As measured, RuPS (P21/c) has a density of 6.04 g/cm³ (arsenopyrite type, 298 K, X-ray density). We ran DFT-PBE on RuPS (P21/c) and found that its volumetric mass density is 5.91 g/cc and its energy of cohesion is 5.10 eV per atom.
We ran DFT-r2SCAN on ZnCuLi4O4 (No. 25) and found that its volumetric mass density is 3.86 g/cc, its energy above the convex hull of competing phases is 56 meV atom⁻¹ and its energy of cohesion is 3.96 eV per atom.